Calculations on gaseous Hf(OiPr)4 with PBE0-D3(BJ) yield a molecular dipole moment of 0.28 D, a highest occupied molecular orbital eigenvalue, ε_HOMO of -7.36 eV, a calculated frontier orbital energy gap of 7.09 eV, a zero-point vibrational energy of 1026.5 kJ/mol, a standard absolute molar entropy, 298 K of 736 J/(mol K) and a harmonic frequency of the strongest IR band of 1211 cm-1.
With ωB97M-V without VV10//ωB97X-D3(BJ), we obtain for gaseous SiMe3Br (name: bromotrimethylsilane) a dipole moment μ of 2.38 D.
With ωB97M-V without VV10//ωB97X-D3(BJ), we obtain for gaseous TeH(SiMe3) (name: hydrido(trimethylsilyl)tellurium) a dipole moment μ of 1.95 D.
With ωB97M-V without VV10//ωB97X-D3(BJ), we obtain for gaseous YCp (name: (cyclopentadienyl)yttrium) (remark: a ground state's spin is unsure) a dipole moment μ of 0.94 D.
Calculations on gaseous AlH2(NEtMe) with PBE0-D3(BJ) yield a molecular dipole moment of 1.05 D, a highest occupied molecular orbital eigenvalue, ε_HOMO of -6.46 eV, a calculated frontier orbital energy gap of 5.60 eV, a zero-point vibrational energy of 326.3 kJ/mol, a standard absolute molar entropy, 298 K of 354 J/(mol K) and a harmonic frequency of the strongest IR band of 1928 cm-1.
Calculations on an isolated system of one neutral gallium atom and one neutral krypton atom (positive sign corresponds to δ+ on Kr, lowest electronic state obtained) with scalar-relativistic r2SCAN yield a net electric dipole at a pair distance of 3.25 Å of 0.67 D.
With ωB97M-V without VV10//ωB97X-D3(BJ), we obtain for gaseous Zn(OAc) (name: (acetato)zinc) a dipole moment μ of 0.38 D.
With ωB97M-V without VV10//ωB97X-D3(BJ), we obtain for gaseous NF2 (name: nitrogen difluoride) a dipole moment μ of 0.08 D.
Calculations on an isolated system of one neutral niobium atom and one neutral thallium atom (positive sign corresponds to δ+ on Tl, lowest electronic state obtained) with scalar-relativistic r2SCAN yield a net electric dipole at a pair distance of 0.8 Å of -5.63 D, a net electric dipole at a pair distance of 0.9 Å of -5.85 D, a net electric dipole at a pair distance of 1 Å of -4.77 D, a net electric dipole at a pair distance of 1.1 Å of -5.17 D, a net electric dipole at a pair distance of 1.2 Å of -5.27 D and a net electric dipole at a pair distance of 1.3 Å of -2.23 D.
With ωB97M-V without VV10//ωB97X-D3(BJ), we obtain for gaseous SiCl3(OtBu) (name: (tert-butoxy)trichlorosilane) a dipole moment μ of 2.75 D.
With PBE0-D3(BJ), we obtain for gaseous MoF4(OH) a molecular dipole moment of 1.41 D, a highest occupied molecular orbital eigenvalue, ε_HOMO of -7.79 eV, a calculated frontier orbital energy gap of 3.43 eV, a zero-point vibrational energy of 61.5 kJ/mol, a standard absolute molar entropy, 298 K of 366 J/(mol K) and a harmonic frequency of the strongest IR band of 724 cm-1.
Calculations on an isolated system of one neutral neon atom and one neutral lutetium atom (positive sign corresponds to δ+ on Lu, lowest electronic state obtained) with scalar-relativistic r2SCAN yield a net electric dipole at a pair distance of 2 Å of -2.26 D, a net electric dipole at a pair distance of 2.2 Å of -2.22 D, a net electric dipole at a pair distance of 2.4 Å of -1.46 D, a net electric dipole at a pair distance of 2.6 Å of -1.11 D, a net electric dipole at a pair distance of 2.8 Å of -0.83 D and a net electric dipole at a pair distance of 3 Å of -0.60 D.
With rev-vdW-DF2, we obtain for gaseous Zr(C7H7)(C5H4Me) (C7H7 has SMILES C1=CC=C[CH-]C=C1) (from the crystal with space group P21/c, 4 formula units per primitive cell) a μ of 2.13 D and an average Zr-C bond distance of 2.413 angstrom.
With scalar-relativistic r2SCAN, we obtain for an isolated system of one neutral yttrium atom and one neutral niobium atom (positive sign corresponds to δ+ on Nb, lowest electronic state obtained) a net electric dipole at a pair distance of 0.8 Å of -0.38 D, a net electric dipole at a pair distance of 0.9 Å of 0.03 D, a net electric dipole at a pair distance of 1 Å of -0.08 D, a net electric dipole at a pair distance of 1.1 Å of -0.02 D, a net electric dipole at a pair distance of 1.2 Å of 0.01 D and a net electric dipole at a pair distance of 1.3 Å of 0.03 D.
With ωB97X-D3(BJ), we obtain for gaseous Hf(OSiH2OSiH2OSiH2OSiH2(cyclo[CHCHCHCHCH]))Cl3 a μ of 4.73 D.
With ωB97M-V without VV10//ωB97X-D3(BJ), we obtain for gaseous InF3(CO) (name: carbonyltrifluoroindium) a dipole moment μ of 2.95 D.
With ωB97M-V without VV10//ωB97X-D3(BJ), we obtain for gaseous SiCpH2 (name: (cyclopentadienyl)dihydridosilicon) a dipole moment μ of 0.45 D.
Calculations on gaseous IrCp(cod) (cod: 1,5-cyclooctadiene) with PBE0-D3(BJ) yield a molecular dipole moment of 0.90 D, a highest occupied molecular orbital eigenvalue, ε_HOMO of -5.67 eV, a calculated frontier orbital energy gap of 5.47 eV, a zero-point vibrational energy of 703.3 kJ/mol, a standard absolute molar entropy, 298 K of 458 J/(mol K) and a harmonic frequency of the strongest IR band of 3009 cm-1.
Calculations on an isolated pair of neutral Cl and Kr atoms (lowest electronic state found, positive if the Kr end is positive) with scalar-relativistic r2SCAN yield a net electric dipole at a pair distance of 1.8 Å of 1.27 D, a net electric dipole at a pair distance of 2 Å of 1.91 D, a net electric dipole at a pair distance of 2.2 Å of 2.07 D, a net electric dipole at a pair distance of 2.4 Å of 1.95 D, a net electric dipole at a pair distance of 2.6 Å of 1.67 D and a net electric dipole at a pair distance of 2.8 Å of 1.35 D.
Calculations on an isolated system of one neutral aluminum atom and one neutral hafnium atom (positive sign corresponds to δ+ on Hf, lowest electronic state obtained) with scalar-relativistic r2SCAN yield a net electric dipole at a pair distance of 1.2 Å of 2.92 D, a net electric dipole at a pair distance of 1.3 Å of 1.82 D, a net electric dipole at a pair distance of 1.4 Å of 1.86 D, a net electric dipole at a pair distance of 1.5 Å of 1.87 D, a net electric dipole at a pair distance of 1.6 Å of 1.85 D and a net electric dipole at a pair distance of 1.8 Å of 1.86 D.
Calculations on an isolated system of one neutral vanadium atom and one neutral rhenium atom (positive sign corresponds to δ+ on Re, lowest electronic state obtained) with scalar-relativistic r2SCAN yield a net electric dipole at a pair distance of 0.7 Å of -2.08 D, a net electric dipole at a pair distance of 0.8 Å of -2.49 D, a net electric dipole at a pair distance of 0.9 Å of -2.61 D, a net electric dipole at a pair distance of 1 Å of -2.84 D, a net electric dipole at a pair distance of 1.1 Å of -2.99 D and a net electric dipole at a pair distance of 1.2 Å of -3.02 D.
With scalar-relativistic r2SCAN, we obtain for an isolated system of one neutral sodium atom and one neutral chromium atom (positive sign corresponds to δ+ on Cr, lowest electronic state obtained) a net electric dipole at a pair distance of 1.6 Å of -2.02 D, a net electric dipole at a pair distance of 1.8 Å of -1.62 D, a net electric dipole at a pair distance of 2 Å of -1.55 D, a net electric dipole at a pair distance of 2.2 Å of -1.59 D, a net electric dipole at a pair distance of 2.4 Å of -1.68 D and a net electric dipole at a pair distance of 2.6 Å of -1.81 D.
Calculations on gaseous Nb(SiH2Cl)Cl4 with ωB97X-D3(BJ) yield a μ of 2.06 D.
Calculations on gaseous IrH(acac)(NH2)(cod) (acac: acetylacetonate, cod: 1,5-cyclooctadiene) with ωB97X-D3(BJ) (remark: a species has a lower, rearranged form) yield a μ of 1.96 D.